## NaMg2InSe4 in I-42m
r2SCAN+rVV10 results
effective hole mass parallel to the ab plane: 2.0 mₑ
hole effective mass along the c axis: 1.5 mₑ

## hexagonal CFFrO₃Pb in P6̄m2, no. 187
r2SCAN meta-GGA results
effective hole mass parallel to the ab plane: 1.2 mₑ
hole effective mass along the c axis: 0.64 mₑ

## monoclinic C₆H₆N₄O₄ in Cc, no. 9
r2SCAN+rVV10 results
m* of holes at 3° from the normal to (100): 5.4 mₑ
m*h,b: 6.4 mₑ
hole mass 3° off the c-axis: 9.8 mₑ

## orthorhombic As₂BaCd₂S₆ in Cmce, no. 64
r2SCAN+rVV10 results
hole effective mass along the c axis: 0.76 mₑ
mh* (∥ a): 1.5 mₑ
m*h,b: 2.6 mₑ

## trigonal Br₆CaInTb in P3̄1c, no. 163
r2SCAN+rVV10 results
effective hole mass parallel to the ab plane: 0.83 mₑ
hole effective mass along the c axis: 0.72 mₑ

## rhombohedral AtFrO₆Sr₂ in R3, no. 146
r2SCAN meta-GGA results
effective hole mass parallel to the ab plane: 13 mₑ
hole effective mass along the c axis: 22 mₑ

## trigonal AsCoO₆Ru in P3̄1c, no. 163
r2SCAN+U results
effective hole mass parallel to the ab plane: 3.6 mₑ
hole effective mass along the c axis: 4.2 mₑ

## triclinic C₁₃H₁₈ClNO₂S in P1̄, no. 2
r2SCAN+rVV10 results
effective mass of holes in a direction inclined at 5° to [111̄]: 6.2 mₑ
effective mass of holes in a direction inclined at 32° to [11̄1]: 12 mₑ

## tetragonal ordered Mg₀.₈Cd₀.₂S in I4̄m2, no. 119
r2SCAN meta-GGA results
effective hole mass parallel to the ab plane: 1.2 mₑ
hole effective mass along the c axis: 18 mₑ

## hexagonal AlNa₃P₄Sr₃ in P6₃mc, no. 186
r2SCAN+rVV10 results
effective hole mass parallel to the ab plane: 1.7 mₑ
hole effective mass along the c axis: 0.41 mₑ

## Cs4AuBr3 in Cmmm
r2SCAN+rVV10 results
hole effective mass along the c axis: 2.4 mₑ
m*h,b: 6.9 mₑ
mh* (∥ a): 18 mₑ

## hexagonal BaF₂ in P6̄2m, no. 189
r2SCAN meta-GGA results
effective hole mass parallel to the ab plane: 6.9 mₑ
hole effective mass along the c axis: 4.0 mₑ